Computed values

| Formula | Space group | Case | Functional | Remark | Result |
|---|---|---|---|---|---|
| Ge3Si6C | Cm | - | GGA-PBEsol | - | lowest ω_opt(Γ) (< 0 if imaginary) 92.02 cm^-1 |
| IrPS | P213 | +1.2% uniaxial strain along [001] | GGA-PBEsol | - | lowest ω_opt(Γ) (< 0 if imaginary) 137.1 cm^-1 |
| FeNiP | P-62m | +5.4% shear strain between [11-20] and [0001] | GGA-PBEsol | - | lowest ω_opt(Γ) (< 0 if imaginary) 115.4 cm^-1 |
| Rh2AgIn intermetallic | P4/mmm, no. 123 | at the lattice parameters of Rh2ZnIn | GGA-PBEsol | - | lowest ω_opt(Γ) (< 0 if imaginary) 164.0 cm^-1 |
| indium aluminum nitride InAl3N4 | Amm2, no. 38 | biaxial ε∥ = +3%, (001) plane | r²SCAN | - | lowest ω_opt(Γ) (< 0 if imaginary) 146.7 cm^-1; lattice thermal conductivity (κxx + κyy + κzz)/3 at 300 K 71.72 W m-1 K-1; directionally averaged lattice thermal conductivity at 300 K without isotope scattering 72.11 W m-1 K-1 |
| gallium aluminum antimonide GaAlSb2 | P21/m, no. 11 | - | PET-MAD-S 1.6+D3(BJ) (machine-learned potential) | - | lowest ω_opt(Γ) (< 0 if imaginary) 38.54 cm^-1; lattice thermal conductivity (κxx + κyy + κzz)/3 at 300 K 21.96 W m-1 K-1; directionally averaged lattice thermal conductivity at 300 K without isotope scattering 22.43 W m-1 K-1 |
| Hf2MnPd intermetallic | Fm-3m, no. 225 | - | HSE | - | lowest ω_opt(Γ) (< 0 if imaginary) 146.3 cm^-1 |
| half-Heusler TaIrGe | - | +2% equibiaxial strain in (110), other strain components zero | GGA-PBEsol | - | lowest ω_opt(Γ) (< 0 if imaginary) 163.9 cm^-1; ⟨ε∞⟩ 18.91; long-wavelength index of refraction (isotropic average) 4.349 |
| GaAl4N2Sb3 | I-4m2 | - | HSE | doubtful: it relaxed to a cell whose proportions differ from the given one's by over 8% | lowest ω_opt(Γ) (< 0 if imaginary) 43.45 cm^-1 |
| rubidium lithium antimonide RbLi2Sb | Fm-3m, no. 225 | - | HSE | - | lowest ω_opt(Γ) (< 0 if imaginary) 91.63 cm^-1 |
| IrPd2Al4 intermetallic | Cmmm, no. 65 | - | GGA-PBEsol | - | lowest ω_opt(Γ) (< 0 if imaginary) 119.4 cm^-1; dimensionless electron–phonon coupling λel-ph 0.275; average distance an electron travels between collisions at 300 K 14.48 nm |
| Cd4Zn2SSe5 | P3m1, no. 156 | - | r²SCAN | - | lowest ω_opt(Γ) (< 0 if imaginary) 22.50 cm^-1; lattice thermal conductivity (κxx + κyy + κzz)/3 at 300 K 4.434 W m-1 K-1; lattice contribution to the thermal conductivity normal to the c axis at 300 K 4.972 W m-1 K-1; directionally averaged lattice thermal conductivity at 300 K without isotope scattering 4.534 W m-1 K-1 |
| sodium lithium oxide NaLiO | F-43m, no. 216 | - | DFT-LDA | - | lowest ω_opt(Γ) (< 0 if imaginary) 312.2 cm^-1 |
| Co3PtGeSi3 | R3 | on the lattice of Co3NiGeSi3 | PET-OMat-S (machine-learned potential) | - | lowest ω_opt(Γ) (< 0 if imaginary) 129.9 cm^-1 |
| RuCo2Ag intermetallic | P3m1, no. 156 | - | MACE-MPA-0 (machine-learned potential) | - | lowest ω_opt(Γ) (< 0 if imaginary) 59.78 cm^-1 |
| Ga2BiSbO8 | Immm, no. 71 | - | r²SCAN | - | lowest ω_opt(Γ) (< 0 if imaginary) 73.04 cm^-1 |